DFT results

Compound & Space group & System & Theory & Remark & Result \\
\hline
IrNi$_2$ & I4/mmm & (001) slab, 15.4 Å thin film & DFT-HSE06 & - & density of states N(E) averaged over approximately E$_F$ ± 0.2 eV 1.005 states/eV per atom \\
Be$_2$Ru & P6$_3$/mmc & (10-10) slab, 3.7 Å thin film & MS-PBEl & - & density of states N(E) averaged over approximately E$_F$ ± 0.2 eV 0.607 states/eV per atom \\
ScZr$_2$Zn$_5$ & I4/mmm & (100) slab, 11.1 Å thin film & DFT-PBEsol & - & calculated band gap 0.00 eV \\
TaNb4Se2S2 & C2/m & - & PET-OMat-S (machine-learned potential) & without LO-TO splitting & maximum zone-center phonon frequency (no LO-TO splitting) 342 cm^-1 \\
Ge$_9$C & Cm & - & DFT-HSE06 & - & density of states N(E) averaged over approximately E$_F$ ± 0.4 eV 0.031 states/eV per atom \\
Mg3VO4 & Cmmm & - & PBEsol+DMFT & - & largest local d moment surviving at long times in the paramagnet 2.909 μ_B; max. instantaneous d moment 2.984 μ_B \\
ordered Mg$_{0.5}$Cd$_{0.5}$Se$_{0.5}$Te$_{0.5}$ & R3m & (11-20) slab, 8.8 Å thin film & PET-MAD-S 1.6 (machine-learned potential) & - & surface energy γ 0.34 J m⁻² \\
CsYLuBr$_7$ & Amm2 & - & LAK & - & effective mass of electrons 0.94 m_e \\